compound; system; theory; remark; result
hydroxylated α-Al2O3(0001), with 15.3 bridging OH per nm²; "Cl atom (bonded to In; accepting an H bond from O; one of 3 alike) of intact adsorbed InCl3, coverage 0.73 per nm²"; HSE06 ΔSCF on r2SCAN+rVV10 geometries; not checked against measurements; ΔE_B(Cl 2p3/2) relative to In-bonded Cl in InCl3 gas -3.51 eV
Mo(110), with half a layer of O in threefold hollows (2×1); "Cl atom (bonded to Ti; one of 2 alike) of intact adsorbed TiCl4, coverage 0.89 per nm²"; r2SCAN ΔSCF on r2SCAN+rVV10 geometries; "not checked against measurements; partly dissociated, with a bond stretched by over 18%; at best metastable, as a reacted form is lower"; "chemical shift of the chlorine 2p3/2 binding energy relative to chlorine bonded to titanium in TiCl4 vapour, corrected by adding the work function of the adsorbate-free surface -3.00 eV; initial-state contribution to the Cl 2p3/2 core-level shift relative to Cl bonded to Ti in gas-phase TiCl4, with the work function of the adsorbate-free surface added -0.70 eV; electronic relaxation part of the work-function-corrected chlorine 2p3/2 XPS shift vs. Cl attached to Ti in TiCl4 vapour (Φ of the adsorbate-free surface added) -2.30 eV"
Si(100)-(2×1), with one NH2 and one H on each dimer, and every NH2 on the same side of the row; "Cl atom (in Cl2MoO; bonded to Mo; one of 2 alike) of reacted MoO2Cl2 (split into Cl2MoO (on N) and O (on Si)), coverage 0.85 per nm²"; HSE06 ΔSCF on r2SCAN+rVV10 geometries; "not checked against measurements; other products may be lower"; ΔE_B(Cl 2p3/2) relative to Mo-bonded Cl in MoO2Cl2 gas -5.07 eV
0.25 ML O(hcp)/Ru(0001)-(2×2); "Cl atom (bonded to Mo, and to Ru of the surface; one of 2 alike) of intact adsorbed MoCl5, coverage 0.99 per nm²"; RPBE ΔSCF on r2SCAN+rVV10 geometries; "not checked against measurements; at best metastable, as a reacted form is lower"; chemical shift of the chlorine 2p3/2 binding energy relative to chlorine bonded to hydrogen in HCl vapour, corrected by adding the work function of the adsorbate-free surface -4.16 eV
dehydrated amorphous SiO2 surface exposing strained silicon atoms and bearing 1.4 free OH groups per square nanometer; Cl atom (bonded to Si of the surface) of reacted BCl3 (split into BCl2 (on O) and Cl (on Si)), coverage 0.69 per nm²; PBEsol ΔSCF on r2SCAN+rVV10 geometries; "not checked against measurements; one small patch, and a learned potential made the glass; the surface is metastable, as it has a lower form; other products may be lower"; ΔE_B(Cl 2p3/2) relative to B-bonded Cl in BCl3 gas -0.88 eV